Computed values

crystal	symmetry	method	net magnetic moment [μB per atom]
CdHg2S2Te	Cmc2_1, no. 36	r2SCAN+rVV10	0.00